DFT results

Compound, Space group, Theory, Remark, Result
TiGe2O6, "P-31m, no. 162", rigid-ion Morse (force field), -, elastic constant C44 120.1 GPa; Poisson's ratio (Hill average) 0.271; longitudinal speed of sound in a polycrystal 8.740 km/s; transverse speed of sound in a polycrystal 4.902 km/s; elastic Debye temperature 759.2 K
NbZrAg, "I4mm, no. 107", DFT-PBEsol, -, "elastic constant C44 53.86 GPa; Drude plasma energy (mean over directions) 4.774 eV; Drude plasma energy (in the basal plane) 4.674 eV; Drude plasma energy (along c) 4.970 eV; resistivity times mean free path, ρλ (mean over directions) 12.07 10⁻¹⁶ Ω m²; resistivity times mean free path, ρλ (in the basal plane) 11.68 10⁻¹⁶ Ω m²"
Be3Zn2S3Se2, R3m, PET-OMat-S (machine-learned potential), -, elastic constant C44 37.22 GPa; Poisson's ratio (Hill average) 0.260; longitudinal speed of sound in a polycrystal 5.782 km/s; transverse speed of sound in a polycrystal 3.292 km/s; elastic Debye temperature 415.9 K
Hg5S2Te3, "I-4m2, no. 119", DFT-PBEsol, -, elastic constant C44 18.47 GPa; Poisson's ratio (Hill average) 0.371; longitudinal speed of sound in a polycrystal 2.895 km/s; transverse speed of sound in a polycrystal 1.312 km/s; elastic Debye temperature 140.8 K
Al3As2Sb, P3m1, PET-OMat-S+D3(BJ) (machine-learned potential), -, elastic constant C44 30.75 GPa; Poisson's ratio (Hill average) 0.273; Vickers hardness (empirical estimate) 5.281 GPa; longitudinal speed of sound in a polycrystal 5.334 km/s; transverse speed of sound in a polycrystal 2.982 km/s; elastic Debye temperature 338.9 K
CdBeZn2S4, "P3m1, no. 156", PET-OMat-S (machine-learned potential), -, elastic constant C44 23.10 GPa; Poisson's ratio (Hill average) 0.317; longitudinal speed of sound in a polycrystal 5.142 km/s; transverse speed of sound in a polycrystal 2.659 km/s; elastic Debye temperature 325.8 K
Cd2Hg2SeTe3, "R3m, no. 160", PET-OMAD-S (machine-learned potential), -, elastic constant C44 10.95 GPa; Poisson's ratio (Hill average) 0.364; longitudinal speed of sound in a polycrystal 2.925 km/s; transverse speed of sound in a polycrystal 1.352 km/s; elastic Debye temperature 141.4 K
MgCd2ZnTe4, "R3m, no. 160", MACE-MPA-0 (machine-learned potential), -, elastic constant C44 11.05 GPa; Poisson's ratio (Hill average) 0.336; longitudinal speed of sound in a polycrystal 3.284 km/s; transverse speed of sound in a polycrystal 1.633 km/s; elastic Debye temperature 167.7 K
MgAgIn, "F-43m, no. 216", optPBE-vdW, -, elastic constant C44 14.27 GPa; Poisson's ratio (Hill average) 0.374; longitudinal speed of sound in a polycrystal 3.371 km/s; transverse speed of sound in a polycrystal 1.514 km/s; elastic Debye temperature 176.8 K
LiCd2AlO4, "I-42m, no. 121", MACE-MPA-0 (machine-learned potential), -, elastic constant C44 47.78 GPa; Poisson's ratio (Hill average) 0.328; longitudinal speed of sound in a polycrystal 5.011 km/s; transverse speed of sound in a polycrystal 2.536 km/s; elastic Debye temperature 354.1 K
ZrTiAu, "I4mm, no. 107", PET-OMat-S (machine-learned potential), -, elastic constant C44 66.90 GPa; Poisson's ratio (Hill average) 0.321; longitudinal speed of sound in a polycrystal 4.420 km/s; transverse speed of sound in a polycrystal 2.271 km/s; elastic Debye temperature 282.8 K
TaCu2, "P63/mmc, no. 194", PET-OMat-S (machine-learned potential), -, elastic constant C44 33.37 GPa; Poisson's ratio (Hill average) 0.427
Ga2Al3P2Sb3, "R3m, no. 160", PET-MAD-S 1.6 (machine-learned potential), -, elastic constant C44 30.45 GPa; Poisson's ratio (Hill average) 0.264; Vickers hardness (empirical estimate) 5.117 GPa; longitudinal speed of sound in a polycrystal 5.005 km/s; transverse speed of sound in a polycrystal 2.833 km/s; elastic Debye temperature 318.8 K
Hf2Mo, "P-3m1, no. 164", SevenNet-l3i5 (machine-learned potential), -, elastic constant C44 12.40 GPa; Poisson's ratio (Hill average) 0.463; longitudinal speed of sound in a polycrystal 3.344 km/s; transverse speed of sound in a polycrystal 0.876 km/s; elastic Debye temperature 110.2 K
LuPdSi, "P63/mmc, no. 194", PET-MAD-S 1.6 (machine-learned potential), -, elastic constant C44 56.80 GPa; Poisson's ratio (Hill average) 0.299; longitudinal speed of sound in a polycrystal 4.163 km/s; transverse speed of sound in a polycrystal 2.229 km/s; elastic Debye temperature 282.5 K
Cs2KCl3, "P-3m1, no. 164", PET-MAD-S 1.6 (machine-learned potential), -, elastic constant C44 12.49 GPa; Poisson's ratio (Hill average) 0.284; longitudinal speed of sound in a polycrystal 2.947 km/s; transverse speed of sound in a polycrystal 1.619 km/s; elastic Debye temperature 159.1 K
Rb2Sr2AsSb, "P4mm, no. 99", PET-MAD-S 1.6 (machine-learned potential), -, elastic constant C44 4.40 GPa; Poisson's ratio (Hill average) 0.297; longitudinal speed of sound in a polycrystal 2.843 km/s; transverse speed of sound in a polycrystal 1.529 km/s; elastic Debye temperature 145.7 K
ZrTeH2, "R3m, no. 160", MACE-MPA-0 (machine-learned potential), -, elastic constant C44 66.99 GPa; Poisson's ratio (Hill average) 0.203; longitudinal speed of sound in a polycrystal 5.178 km/s; transverse speed of sound in a polycrystal 3.160 km/s; elastic Debye temperature 431.0 K
Ti3WC2As2, "P3m1, no. 156", DFT-PBEsol, -, elastic constant C44 184.6 GPa; Poisson's ratio (Hill average) 0.227; longitudinal speed of sound in a polycrystal 6.927 km/s; transverse speed of sound in a polycrystal 4.117 km/s; elastic Debye temperature 578.7 K
YGa6AlN8, "P-42m, no. 111", PET-OMAD-S (machine-learned potential), -, elastic constant C44 87.45 GPa; Poisson's ratio (Hill average) 0.315; longitudinal speed of sound in a polycrystal 6.858 km/s; transverse speed of sound in a polycrystal 3.562 km/s; elastic Debye temperature 518.8 K
CuAl4, R-3m, EAM (force field), -, elastic constant C44 29.64 GPa; Poisson's ratio (Hill average) 0.336; longitudinal speed of sound in a polycrystal 5.958 km/s; transverse speed of sound in a polycrystal 2.959 km/s; elastic Debye temperature 394.5 K
MnZnSn, "P4/nmm, no. 129", SevenNet-0 (machine-learned potential), not the ground state, elastic constant C44 23.37 GPa; Poisson's ratio (Hill average) 0.305; longitudinal speed of sound in a polycrystal 3.611 km/s; transverse speed of sound in a polycrystal 1.912 km/s; elastic Debye temperature 242.1 K
RuPd3, "Pm-3m, no. 221", DFT-PBEsol, -, "elastic constant C44 134.7 GPa; Drude plasma energy (mean over directions) 7.422 eV; resistivity times mean free path, ρλ (mean over directions) 4.433 10⁻¹⁶ Ω m²; Poisson's ratio (Hill average) 0.316; longitudinal speed of sound in a polycrystal 5.490 km/s; transverse speed of sound in a polycrystal 2.846 km/s"
Mg3ZnGe2O8, "P-3m1, no. 164", PET-OMat-S+D3(BJ) (machine-learned potential), -, elastic constant C44 56.41 GPa; Poisson's ratio (Hill average) 0.324; longitudinal speed of sound in a polycrystal 6.407 km/s; transverse speed of sound in a polycrystal 3.273 km/s; elastic Debye temperature 488.9 K
TiVRuC, "P-3m1, no. 164", MACE-MPA-0 (machine-learned potential), -, elastic constant C44 39.29 GPa; Poisson's ratio (Hill average) 0.359; longitudinal speed of sound in a polycrystal 6.541 km/s; transverse speed of sound in a polycrystal 3.068 km/s; elastic Debye temperature 446.7 K
NaSnAs, "R3m, no. 160", MACE-MPA-0 (machine-learned potential), -, elastic constant C44 10.21 GPa; Poisson's ratio (Hill average) 0.276; longitudinal speed of sound in a polycrystal 3.382 km/s; transverse speed of sound in a polycrystal 1.880 km/s; elastic Debye temperature 206.9 K
Hf2AuCu, "P4/mmm, no. 123", PET-OMAD-S (machine-learned potential), -, elastic constant C44 53.77 GPa; Poisson's ratio (Hill average) 0.425
HfNb3, P4/mmm, PET-OMAD-S (machine-learned potential), -, elastic constant C44 14.67 GPa; Poisson's ratio (Hill average) 0.436; longitudinal speed of sound in a polycrystal 3.829 km/s; transverse speed of sound in a polycrystal 1.293 km/s; elastic Debye temperature 166.1 K
LaTiN2, R-3m, PET-MAD-S 1.6 (machine-learned potential), -, elastic constant C44 134.1 GPa; Poisson's ratio (Hill average) 0.228; longitudinal speed of sound in a polycrystal 7.016 km/s; transverse speed of sound in a polycrystal 4.166 km/s; elastic Debye temperature 584.4 K
AgGa2AsSe2, I-4m2, PET-MAD-S 1.6 (machine-learned potential), -, elastic constant C44 26.45 GPa; Poisson's ratio (Hill average) 0.316; longitudinal speed of sound in a polycrystal 3.997 km/s; transverse speed of sound in a polycrystal 2.072 km/s; elastic Debye temperature 238.5 K
ScPd2In2, "P-3m1, no. 164", PET-OMAD-S (machine-learned potential), -, elastic constant C44 36.98 GPa; Poisson's ratio (Hill average) 0.320; longitudinal speed of sound in a polycrystal 4.384 km/s; transverse speed of sound in a polycrystal 2.255 km/s; elastic Debye temperature 279.2 K
SrNiCuGa, "R3m, no. 160", MACE-MPA-0 (machine-learned potential), -, elastic constant C44 12.63 GPa; Poisson's ratio (Hill average) 0.284; longitudinal speed of sound in a polycrystal 3.883 km/s; transverse speed of sound in a polycrystal 2.131 km/s; elastic Debye temperature 256.6 K